Calculated properties

amorphous phase of In-Ga-Zn-O with 1:3:2 cation stoichiometry, O atom (bonded to 2 Ga and 1 Zn at 1.80 to 2.00 Å), pristine, quenched model 6 / DFT-r2SCAN (remark: such values missed their lab check; a learned potential made the glass; the sign means little, as η is near 1) / ¹⁷O quadrupolar coupling constant C_Q 5.47 MHz / quadrupolar asymmetry 0.92
a-GaZnO (Ga:Zn = 2:1), O atom (bonded to 1 Ga and 2 Zn at 1.80 to 1.93 Å), pristine, quenched model 3 / DFT-r2SCAN (remark: such values missed their lab check; a learned potential made the glass) / ¹⁷O quadrupolar coupling constant C_Q 5.53 MHz / quadrupolar asymmetry 0.48
amorphous phase of In-Ga-Zn-O with 2:3:1 cation stoichiometry, O atom (of those within 4 Å) whose 1s level changes most at an O vacancy (charge +2) / LAK ΔSCF on r2SCAN geometries (remark: not checked against measurements; a learned potential made the glass; some sites include a lasting rearrangement of the glass) / 1σ width of the O 1s core-level shift (CLS) distribution for 36 sites 0.49 eV
Zn–Se bond oxidation in Zn(OH)(H2O)2-SeH (ZnSe cluster model) by aqueous Br2, 3 addl. explicit H2O, 1 M etchant, alt. path (not lowest found), stepwise oxidation / LC-ωPBE-D3(BJ)/SMD//B3LYP-D4 (remark: this method missed its lab check; rough, as a constrained structure stands in for a saddle; the vibrations don't confirm a saddle; the metal has fewer neighbors than in many solids, so may react far more easily than its film; the metal may hold too few waters; ωB97M-V's barriers on metals are below measured ones) / overall free-energy barrier ΔG‡ (25 °C, largest climb from the reactants or any earlier minimum) 12.3 kJ/mol
hydroxyl-terminated monoclinic HfO2(-111) with 2.3 terminal and 2.3 bridged OH per nm², band of the symmetric Mo-O stretch of O bonded to Hf and Mo (one mode per cell) at the reacting site after the step O-H* + MoO2Cl2 → O-MoO2Cl* + HCl, lateral cell size 1.3 nm² / rev-vdW-DF2 (remark: not checked against measurements; the product may have lower forms) / IR intensity per cell from the dynamic dipole normal to the surface 56 km/mol
amorphous In-Ga-Zn oxide (In:Ga:Zn = 1:4:1), Ga atom (neighbours O at 1.82, 1.86 and 1.87 Å; H at 1.59 Å; nearest metal Zn at 3.11 Å; 1.59 Å from the defect) at interstitial H (charge -1; as H on metal; nearest metals Ga at 1.6 Å, Zn at 1.8 Å, Ga at 2.8 Å, Ga at 2.9 Å and In at 3.1 Å) / HSE06 ΔSCF on r2SCAN geometries (remark: not checked against measurements; a learned potential made the glass; usually not the lowest form at this charge; includes a lasting rearrangement of the glass; without the cell's charged background, about 0.2 eV higher per unit of positive charge) / XPS chemical shift ΔEb of the Ga 2p level relative to its mean in the defect-free film -0.47 eV
amorphous phase of In-Ga-Zn-O with 5:1:3 cation stoichiometry, O atom (bonded to 2 In and 2 Zn; 3.01 Å from the defect) at an O vacancy (charge +2; the missing O was bonded to 1 In and 3 Zn; nearest metals Zn at 2.2 Å, In at 2.2 Å, Zn at 2.3 Å, Zn at 2.3 Å and In at 2.8 Å) / DFT-r2SCAN (remark: not checked against measurements; a learned potential made the glass; without the cell's charged background, about 0.2 eV higher per unit of positive charge; with the core hole its sign may differ) / O 1s binding energy shift in the initial-state approximation, relative to the O mean in the pristine film -0.08 eV / initial-state chemical shift of the O 1s XPS binding energy from the same atom's defect-free value 0.20 eV
thermal Ru(hfac)2(CO)2/HCHO ALD process for Ru on Ru(0001), doses: 10 Pa for 2 s then 100 Pa for 10 s, with 5 s purges, hfac: hexafluoroacetylacetonate / a mean-field microkinetic model on r2SCAN+rVV10//rev-vdW-DF2 (worse than guessing on published processes) (remark: this model missed its lab check; the model has no sink for the precursor's carbon, so any that stays limits growth; no growth of Ru, with solid C favoured; that may be false, as this functional puts deposition too far uphill) / net Ru growth per cycle at 100 °C 0.00 atoms/nm² / net Ru growth per cycle at 200 °C 0.011 atoms/nm² / net Ru growth per cycle at 300 °C 0.065 atoms/nm²
ZrF4 (amorphous), ligand transfer F* + Si(CH3)4 → CH3* + SiF(CH3)3, which hands CH3 to a top Zr atom (originally bonded to 6 F), lateral cell area of 1.39 nm² / rev-vdW-DF2//r2SCAN+rVV10 (remark: r2SCAN+rVV10 missed its lab check on barriers; one site of one small amorphous model) / forward activation barrier starting from the adsorbed reactant 1.64 eV / transition-state energy vs. reactants at infinite separation 1.26 eV / transition-state energy relative to the adsorbed products 1.19 eV / max_(i<j) (Ej − Ei) along the reaction path, including desorption 1.64 eV
Bi diffusion along the coincidence interface of Rh(111) with O-terminated α-quartz SiO2(0001), matched at 13:4 surface cells, rotated by 13.9°, SiO2 strained by -1.5% and -1.5% / RPBE (remark: the same calculation in r2SCAN missed its lab check; an idealized interface; metastable, as the host can rebuild around the defect; the defect probably lies lower away from the interface) / energy of the Bi interstitial/interstitialcy relative to the lowest-energy Bi configuration there 1.53 eV
otherwise unpassivated Ge(001)-(2×1), reaction CH3* + H* → CH4(g) (recombinative desorption) at the two atoms of one dimer (Ge-CH3 and Sn-H), 2.56 nm² slab cell / rev-vdW-DF2//r2SCAN+rVV10 (remark: r2SCAN+rVV10 missed its lab check on barriers; the surface rearranged as it relaxed) / ΔE‡ 1.55 eV / energy barrier of the reverse surface reaction, from adsorbed products 1.55 eV
Te-doped β-Ga2O3 (C2/m, 4.17% of Ga sites substituted, 1.6×10²¹ cm⁻³), periodically repeated neutral dopants, site with 6 O neighbors and point symmetry m, r2SCAN lattice constants of the pristine host, no SOC / DFT-r2SCAN (remark: not checked against measurements; another form is close in energy, and other methods may prefer it) / theoretical mean energy of the second-lowest majority-spin impurity band in the gap above the valence band edge 3.22 eV / theoretical lower edge of the second-lowest majority-spin in-gap impurity band relative to the valence band maximum 3.05 eV / theoretical top of the second-lowest majority-spin impurity band in the gap above the valence band edge 3.32 eV / electron occupancy of the next-to-lowest majority-spin impurity band in the gap 100 % / Te projection of the second majority-spin impurity band up from the bottom of the gap 52 % / site-projected weight on the neighbors of Te (second in-gap impurity band from the bottom, majority spin) 31 %
thermal ALD of ZrSi2 on Si-terminated ZrSi2(021) (axes c < a < b) from Zr(CH3O)(MeCp)2(CH3), then SiH3N(CH3)2, doses: 10 Pa for 2 s then 100 Pa for 10 s, with 5 s purges / a mean-field microkinetic model on rev-vdW-DF2 (worse than guessing on published processes) (remark: this model missed its lab check; the model has no sink for the precursor's carbon, so any that stays limits growth; no growth of ZrSi2, with solid C favoured; that may be false, as this functional puts deposition too far uphill) / net Si growth per cycle at 400 °C 0.00 atoms/nm² / net Zr growth per cycle at 400 °C 0.00 atoms/nm²
rutile TiO2 (P42/mnm), Ni at the Ti position / r2SCAN with HSE06 band edges (remark: less sure for a partly filled d or f shell; a charge may not be stable; the host's gap is unsure; this method missed its lab check) / (2+/0) defect level above the top of the valence band 0.29 eV / (2+/0) defect level below the bottom of the conduction band 3.09 eV
beta-Ga2O3, Pb at the Ga position, octahedral Ga site, +1 charge state, free-carrier scattering neglected, defect concentration 1×10²⁰ cm⁻³ / r2SCAN + T-matrix and Boltzmann transport (remark: this method missed its lab check on dopants that give free carriers; the defect's scattering is probably a little low; the longest shear waves are probably too slow) / ⟨τph-def⁻¹⟩ at 1 THz (IFC perturbation only) 0.12 ns⁻¹
a single Y adatom on Rh(110) / DFT-PBEsol / shortest adatom–Rh bond length at the saddle point of the hop with the lowest activation energy 2.50 Å / transition-state height above the clean surface's topmost atom, for the lowest-barrier hop 1.50 Å / Bader charge at the transition state for the most favourable hop 1.42 e / adatom local spin magnetic moment, magnitude, by Hirshfeld analysis at the saddle of the minimum-barrier hop 0.00 μB
gaseous Cr(CO)4(SMe2), name: tetracarbonyl(dimethyl sulfide)chromium / binary-encounter-Bethe (BEB) theory on G0W0 levels//ωB97X-D3(BJ) (remark: not checked against measurements) / total cross section for ionization by electron impact at 8 eV 0.245 Å² / total cross section for ionization by electron impact at 10 eV 0.992 Å² / total cross section for ionization by electron impact at 12 eV 1.91 Å² / total cross section for ionization by electron impact at 15 eV 3.63 Å² / total cross section for ionization by electron impact at 20 eV 8.91 Å² / total cross section for ionization by electron impact at 30 eV 17.2 Å²
near-interface O vacancy with 2 N substituted for 2 O beside it, for amorphous La2O3 on amorphous SiO2, within non-crystalline La2O3, 1.8 Å from interface no. 1 / DFT-HSE06 (remark: one site in one model; a metastable level; the glass itself may hold the carrier; the defect moves or rebonds away from this site; includes a wider rearrangement of the stack; this method missed its lab check) / trap energy ET − EV for the 0/-1 transition, with respect to the a-La2O3 valence band 4.50 eV
AgCl(100) surface, reaction Ag* + Cl* + pyridine(g) → Ag vacancy + AgCl(py)(g) (py = pyridine) at a top Ag atom (originally bonded to 4 Cl), lateral cell area of 1.81 nm² / RPBE//r2SCAN+rVV10 (remark: not checked against measurements; the whole slab distorted, so it may not be the real surface) / ΔE_overall per atom removed -0.15 eV
Ti substituting for Si at the coincidence interface of tetragonal WSi2(110) with Ti-terminated TiN(111), one impurity atom per 0.71 nm², near-coincidence match of 4:9 surface cells, in-plane rotation 0.2°, misfit accommodated by straining TiN 1.2% and 0.4% / DFT-r2SCAN (remark: this method missed its lab check; an idealized interface, with no sites tried inside the TiN; the conductor would break within itself first) / ΔW_sep per solute atom (Rice-Wang), solute on the WSi2 fracture surface, negative for embrittlement -1.06 eV / change in interfacial work of separation ΔW_sep per area, solute on the WSi2 side after fracture -0.24 J/m2
O_i close to the Si(001)–Si2N2O boundary, interface 2, 0.6 Å deep in Si, 2 bonded Si neighbours when charged 0, 2 when charged -2 / DFT-HSE06 (remark: one site in one model; the defect moves or rebonds away from this site; this method missed its lab check) / isotropic Si-29 hyperfine coupling constant of the atom with the largest spin density, charge state -1 -242.1 MHz
zinc blende GaN with Li on 4.17% of the cation sites and Nb on 4.17% of the cation sites, stress-free, one quasi-random Ga44Li2Nb2N48 cell / r2SCAN+rVV10 / V per cation 22.89 Å3
bare a-InGaZnO4, N atom (bonded to 2 C and Ta, and to Ga of the surface) of intact adsorbed Ta(NMe2)5, adsorbed at a surface density of 0.86 × 10¹⁴ per cm² / HSE06 ΔSCF on r2SCAN+rVV10 geometries (remark: not checked against measurements; one small patch, and a learned potential made the glass; partly dissociated, with a bond stretched by over 18%; at best metastable, as a reacted form is lower; a bond of the surface opens) / N 1s core-level shift referenced to N with 2 C neighbours and one Ta neighbour in Ta(NMe2)5 vapour, averaged over 5 such atoms 1.38 eV
surface reaction CHCHCHC(a) → CCHCHC(a) + H(a) on the Si termination of hexagonal MoSi2(10-11) / optB88-vdW//rev-vdW-DF2 (remark: the same calculation in rev-vdW-DF2 missed its lab check; the surface itself rearranges; a much lower path may exist) / intrinsic activation energy of the surface step, from the adsorbed reactant 1.01 eV
clean Al(111), C atom (in C8H13Pt; bonded to 3 C and Pt) of the adsorbed product of the step Pt(MeCp)Me3 → Pt(MeCp)Me2* + Me*, adsorbed at a surface density of 0.91 × 10¹⁴ per cm² / r2SCAN on r2SCAN+rVV10 geometries (remark: the product may have lower forms) / C Bader charge (ground state) -0.07 e
the reaction Si3H8* → SiH3SiH2SiH2* + H* on Si-terminated PtSi(011) (axes b < a < c) precovered with 3.8 CH2CHCH2 per nm², 1.58 nm² cell / RPBE//rev-vdW-DF2 (remark: the saddle has no imaginary mode on a rigid slab) / ETS − E(separately adsorbed products) 1.84 eV / saddle-point energy with respect to the gaseous reactant 1.75 eV
interstitial O in a non-crystalline In-Ga-Zn mixed oxide (In:Ga:Zn = 1:1:4 by moles of metal), site hosting a peroxo group at defect charge 0, one O having Zn and In neighbors at 2.00 and 2.20 Å respectively, its partner two Zn at 1.97 and 1.99 Å / HSE06 (relaxed in HSE06) (remark: a learned potential made the glass; not checked against measurements, and a related check on crystals missed; the RPA puts such levels lower in energy; one site in one model; includes a lasting rearrangement of the glass) / (0/2-) defect level below the bottom of the conduction band 0.97 eV
SiH3N(CH3)2* → N(CH3)2* + SiH3* on Si/Ti-terminated Ti5Si3(0001) / optB88-vdW//rev-vdW-DF2 (remark: not checked against measurements; the program warned about an electronic state) / energy change of the surface reaction, each species adsorbed on its own -0.41 eV
clean Mo(110), band of the antisymmetric Ru-C stretch of CH2 bonded to C and Ru (2 modes per cell) at the reacting site after the step Ru(dmbd)(CO)3 → Ru(dmbd)(CO)2* + CO* (dmbd = 2,3-dimethylbutadiene), lateral cell size 1.1 nm² / r2SCAN+rVV10 (remark: such values missed their lab check in r2SCAN+rVV10; the product may have lower forms) / intensity-weighted band center in the harmonic approximation 345 1/cm / harmonic frequency with H replaced by D 331 1/cm
α-cristobalite SiO2(101) surface with 4.9 single silanol groups per nm², band of the O-H stretch of hydrogen-bonded OH bonded to Si (the higher in wavenumber of 2 such; one mode per cell) at the reacting site before the step Ta-O-H* + HfCl4 → Ta-O-HfCl3* + HCl (earlier: TaCl5 binds at O-H and loses Cl as HCl, then H2O replaces the grafted group's Cl with OH, releasing HCl (four times)), lateral cell size 1.6 nm² / DFT-PBEsol / mean bond distance of the stretching bonds 0.991 Å
acetic acid adsorbed on AlN(10-10), with one F on each top Al and one H on each top N, associative (non-dissociative) adsorption at 1.08 nm⁻² / r2SCAN+rVV10 / surface distortion energy 0.12 eV / adsorbate distortion energy 0.05 eV / ΔE_int of the deformed adsorbate and slab -1.08 eV / ΔEc,nl on adsorption (nonlocal dispersion term) -0.22 eV
HfZrO4 (Pc), Al on Hf's site next to N on O's site, polar orthorhombic phase, Hf and Zr in alternate (001) planes, charge +1, spin 1/2, on the O site with 2 Hf and 1 Zr at a mean 2.11 Å, about C1 symmetry, nucleus: Al with 4 O at 1.81 to 2.00 Å and 1 N at 1.93 Å, part of the defect, 1.93 Å from the atom with the most spin / PBEsol on HSE06 geometries (remark: the isotropic part lacks core polarization) / a_iso(²⁷Al) -31.0 MHz / ²⁷Al dipolar hyperfine coupling b (A∥ = a_iso + 2b) 0.73 MHz